First-principles data

ScFe$_{3}$Ge$_{2}$ (P6/mmm, #191) was studied in r2SCAN meta-GGA, where its colour CIELAB (L*) equals 77, its colour CIELAB (a*) equals 2, its colour CIELAB (b*) equals 2 and its colour CIELAB (C*) equals 3.
Within r2SCAN meta-GGA, Mo2Ga (I4/mmm) is found to have a colour CIELAB (L*) of 77, a colour CIELAB (a*) of 0.00, a colour CIELAB (b*) of -2 and a colour CIELAB (C*) of 2.
Within r2SCAN meta-GGA, Y$_{3}$Pt$_{2}$ZnIn$_{3}$ (P$\bar{6}$2m, #189) is found to have a colour CIELAB (L*) of 79, a colour CIELAB (a*) of 2, a colour CIELAB (b*) of 6 and a colour CIELAB (C*) of 6.
Mg$_{8}$Pt$_{2}$Ge (Immm, #71) was studied in r2SCAN meta-GGA, where its colour CIELAB (L*) equals 80, its colour CIELAB (a*) equals 0.00, its colour CIELAB (b*) equals -2 and its colour CIELAB (C*) equals 2.
ordered CaMg$_{0.5}$Zn$_{1.5}$ (P6$_{3}$/mmc, #194) was studied in r2SCAN meta-GGA, where its colour CIELAB (L*) equals 90, its colour CIELAB (a*) equals 1, its colour CIELAB (b*) equals 3 and its colour CIELAB (C*) equals 4.
Cu$_{3}$ZrTe$_{4}$ (P$\bar{4}$3m, #215) was studied in r2SCAN+rVV10, where its colour CIELAB (L*) equals 64, its colour CIELAB (a*) equals -6, its colour CIELAB (b*) equals -8 and its colour CIELAB (C*) equals 10.
Within r2SCAN meta-GGA, Ti$_{5}$GeSb$_{3}$ (P6$_{3}$/mcm, #193) is found to have a colour CIELAB (L*) of 73, a colour CIELAB (a*) of 2, a colour CIELAB (b*) of 0.00 and a colour CIELAB (C*) of 2.
Within r2SCAN+rVV10, BaCuSb (P63/mmc) is found to have a colour CIELAB (L*) of 74, a colour CIELAB (a*) of -2, a colour CIELAB (b*) of 13 and a colour CIELAB (C*) of 13.
Y$_{2}$MgAl$_{2}$ (P4/mbm, #127) was studied in r2SCAN meta-GGA, where its colour CIELAB (L*) equals 77, its colour CIELAB (a*) equals 0.00, its colour CIELAB (b*) equals -1 and its colour CIELAB (C*) equals 1.
Within r2SCAN meta-GGA, Mg$_{4}$IrAg (C2/m, #12) is found to have a colour CIELAB (L*) of 79, a colour CIELAB (a*) of 3, a colour CIELAB (b*) of -1 and a colour CIELAB (C*) of 3.
CuIn2AsS2 (I-4m2) was studied in r2SCAN meta-GGA, where its colour CIELAB (L*) equals 60, its colour CIELAB (a*) equals -4, its colour CIELAB (b*) equals 0.00 and its colour CIELAB (C*) equals 4.
Within r2SCAN meta-GGA, Sr$_{2}$CuAuAl$_{4}$ (Amm2, #38) is found to have a colour CIELAB (L*) of 76, a colour CIELAB (a*) of 0.00, a colour CIELAB (b*) of 0.00 and a colour CIELAB (C*) of 0.00.
Nb$_{2}$FeAl$_{3}$ (P6$_{3}$/mmc, #194) was studied in r2SCAN meta-GGA, where its colour CIELAB (L*) equals 78, its colour CIELAB (a*) equals 0.00, its colour CIELAB (b*) equals 0.00 and its colour CIELAB (C*) equals 1.
Within r2SCAN meta-GGA, LaCu$_{4}$Ga$_{8}$ (I4/mmm, #139) is found to have a colour CIELAB (L*) of 88, a colour CIELAB (a*) of -2, a colour CIELAB (b*) of 3 and a colour CIELAB (C*) of 3.
Within r2SCAN meta-GGA, Rh$_{6}$AuIn$_{5}$ (Cmmm, #65) is found to have a colour CIELAB (L*) of 78, a colour CIELAB (a*) of -1, a colour CIELAB (b*) of 5 and a colour CIELAB (C*) of 5.
Hf2PdAl8 (P4/mmm) was studied in r2SCAN meta-GGA, where its colour CIELAB (L*) equals 77, its colour CIELAB (a*) equals 1, its colour CIELAB (b*) equals -2 and its colour CIELAB (C*) equals 2.
Within r2SCAN meta-GGA, LaRh2GaSi (I4mm) is found to have a colour CIELAB (L*) of 73, a colour CIELAB (a*) of 5, a colour CIELAB (b*) of -4 and a colour CIELAB (C*) of 6.
LaAu$_{2}$ZnGa$_{2}$ (P$\bar{3}$m1, #164) was studied in r2SCAN meta-GGA, where its colour CIELAB (L*) equals 77, its colour CIELAB (a*) equals 2, its colour CIELAB (b*) equals 2 and its colour CIELAB (C*) equals 3.
YbCrMnP2 (I-4m2) was studied in r2SCAN meta-GGA, where its colour CIELAB (L*) equals 71, its colour CIELAB (a*) equals -1, its colour CIELAB (b*) equals 2 and its colour CIELAB (C*) equals 2.
Within r2SCAN meta-GGA, YMg$_{2}$P$_{2}$ (P$\bar{3}$m1, #164) is found to have a colour CIELAB (L*) of 52, a colour CIELAB (a*) of 1, a colour CIELAB (b*) of -17 and a colour CIELAB (C*) of 17.
TiTe$_{2}$ (R$\bar{3}$m, #166) was studied in r2SCAN+rVV10, where its colour CIELAB (L*) equals 62, its colour CIELAB (a*) equals -3, its colour CIELAB (b*) equals -4 and its colour CIELAB (C*) equals 5.
RuPdGa$_{2}$ (P4/mmm, #123) was studied in r2SCAN meta-GGA, where its colour CIELAB (L*) equals 73, its colour CIELAB (a*) equals 4, its colour CIELAB (b*) equals 2 and its colour CIELAB (C*) equals 4.
Within r2SCAN meta-GGA, Fe$_{2}$Zn (Cmcm, #63) is found to have a colour CIELAB (L*) of 79, a colour CIELAB (a*) of 2, a colour CIELAB (b*) of 1 and a colour CIELAB (C*) of 2.
LaRhPdSnSb (P4/nmm) was studied in r2SCAN meta-GGA, where its colour CIELAB (L*) equals 70, its colour CIELAB (a*) equals 1, its colour CIELAB (b*) equals 3 and its colour CIELAB (C*) equals 3.